- Si (Fd-3m), interstitial Li at the 30° Shockley partial, Burgers vector 1/6⟨112⟩, line along ⟨110⟩, glide plane (111), core structure: glide set, with its core atoms paired along the line, one defect per 15.4 Å of line: HSE06 on r2SCAN geometries (remark: the same calculation in r2SCAN missed its lab check) segregation energy to the dislocation for charge state +1, sign chosen so that positive means attraction 0.44 eV
- SiC (F-43m), interstitial H at the Si core of the 30° Shockley partial, Burgers vector 1/6⟨112⟩, line along ⟨110⟩, glide plane (111), core structure: glide set, with its core atoms paired along the line, one defect per 12.3 Å of line: r2SCAN meta-GGA (remark: this method missed its lab check in Si) segregation energy to the dislocation for charge state +1, sign chosen so that positive means attraction 1.55 eV
- cubic zinc sulfide (ZnS) (F-43m, cubic), Zn-site Li at the 30° S-core Shockley partial, Burgers vector 1/6⟨112⟩, line along ⟨110⟩, glide plane (111), core structure: glide set, unreconstructed, one defect per 15.2 Å of line: HSE06 on r2SCAN geometries (remark: the same calculation in r2SCAN missed its lab check in Si; the clean core has a lower form, which was corrected for; includes the potential of a charged line, which depends on the cell) dislocation binding energy for a Fermi level 1.42 eV above the valence band maximum, positive if attractive 0.68 eV, dislocation binding energy for a Fermi level 3.14 eV above the valence band maximum, positive if attractive -0.22 eV
- cubic tungsten (W) (Im-3m, cubic), Cr substituting for W at a ⟨100⟩ edge dislocation, slip vector ⟨100⟩ on (011), line sense along ⟨011⟩, one defect per 8.9 Å of dislocation length: r2SCAN on PBEsol geometries (remark: this method missed its lab check) Eb to the dislocation, positive if attractive 1.40 eV